[DFT-PBE] monoclinic PdNi₃GeSi₃ (#6), uniaxial strain ε = +2% along [010]: lattice constant a = 5.312 Å, lattice constant b = 3.462 Å, lattice constant c = 5.815 Å, density = 6.823 g/cm³, mean distance to the nearest neighbour = 2.344 Å, shortest distance from Si to its first shell of neighbours = 2.261 Å
[DFT-PBE] hexagonal Sc₂SeTe₂ (#187), (0001) plane strained biaxially by -1%: lattice constant a = 4.319 Å, lattice constant c = 9.381 Å, density = 4.646 g/cm³, mean distance to the nearest neighbour = 2.793 Å, shortest distance from Sc to its first shell of neighbours = 2.494 Å, longest distance from Sc to its first shell of neighbours = 3.027 Å